Simulation summary

According to r2SCAN+U+rVV10, Sr2CrBr6 in P21/c has a local magnetic moment on Cr of 3.55 Bohr magnetons.